Calculated properties

cubic Ba2RuBO6 (space group Fm-3m)
functional: GGA-PBEsol
remark: not the ground state
magnetic moment: 0.21 μ_B/atom

tetragonal CrPd4 (space group I4/m)
functional: r2SCAN+rVV10
remark: not the ground state
magnetic moment: 0.70 μ_B/atom